Simulation summary

1. Ti4AlC2 (Cmcm): r²SCAN percentage of the positive CTE contribution offset by negative-Grüneisen modes at 300 K (r2SCAN) 0.00 %, α_V/3 at 300 K (r2SCAN, full QHA) 6.7 ×10⁻⁶ K⁻¹
2. GeSi7 (P-43m): r²SCAN percentage of the positive CTE contribution offset by negative-Grüneisen modes at 300 K (r2SCAN) 18 %, α_V/3 at 300 K (r2SCAN, full QHA) 3.4 ×10⁻⁶ K⁻¹, classical-limit thermal pressure coefficient (r2SCAN) 1.15 MPa/K
3. Ta5N6 (P63/mcm): r²SCAN percentage of the positive CTE contribution offset by negative-Grüneisen modes at 300 K (r2SCAN) 0.00 %, α_V/3 at 300 K (r2SCAN, full QHA) 5.8 ×10⁻⁶ K⁻¹
4. Ca3MoO6 (P21/c): r²SCAN percentage of the positive CTE contribution offset by negative-Grüneisen modes at 300 K (r2SCAN) 1 %, α_V/3 at 300 K (r2SCAN, full QHA) 10.1 ×10⁻⁶ K⁻¹
5. Ti5Si4 (P41212): r²SCAN percentage of the positive CTE contribution offset by negative-Grüneisen modes at 300 K (r2SCAN) 0.00 %, α_V/3 at 300 K (r2SCAN, full QHA) 8.4 ×10⁻⁶ K⁻¹, r2SCAN mismatch in average coefficient of linear thermal expansion at 300 K against a target of 21 × 10⁻⁶/K 12.9 ×10⁻⁶ K⁻¹
6. TaN (P-62m): r²SCAN percentage of the positive CTE contribution offset by negative-Grüneisen modes at 300 K (r2SCAN) 0.00 %, α_V/3 at 300 K (r2SCAN, full QHA) 4.2 ×10⁻⁶ K⁻¹ [experimental value: linear thermal expansion coefficient 3.2 10⁻⁶/K (ε, hexagonal)]
7. SmPdSb2 (P4/nmm): r²SCAN percentage of the positive CTE contribution offset by negative-Grüneisen modes at 300 K (r2SCAN) 0.00 %, α_V/3 at 300 K (r2SCAN, full QHA) 16.0 ×10⁻⁶ K⁻¹
8. D03 Fe3Co (Fm-3m): r²SCAN percentage of the positive CTE contribution offset by negative-Grüneisen modes at 300 K (r2SCAN) 0.00 %, α_V/3 at 300 K (r2SCAN, full QHA) 10.9 ×10⁻⁶ K⁻¹
9. Sc4TiS8 (R-3m): r²SCAN percentage of the positive CTE contribution offset by negative-Grüneisen modes at 300 K (r2SCAN) 0.00 %, α_V/3 at 300 K (r2SCAN, full QHA) 22.8 ×10⁻⁶ K⁻¹
10. ZrPd2 (I4/mmm): r²SCAN percentage of the positive CTE contribution offset by negative-Grüneisen modes at 300 K (r2SCAN) 0.00 %, α_V/3 at 300 K (r2SCAN, full QHA) 11.5 ×10⁻⁶ K⁻¹
11. Y2ReC2 (Pnma): r²SCAN percentage of the positive CTE contribution offset by negative-Grüneisen modes at 300 K (r2SCAN) 0.00 %, α_V/3 at 300 K (r2SCAN, full QHA) 6.7 ×10⁻⁶ K⁻¹
12. Sc2Ni3 (Cmce): r²SCAN percentage of the positive CTE contribution offset by negative-Grüneisen modes at 300 K (r2SCAN) 0.00 %, α_V/3 at 300 K (r2SCAN, full QHA) 12.4 ×10⁻⁶ K⁻¹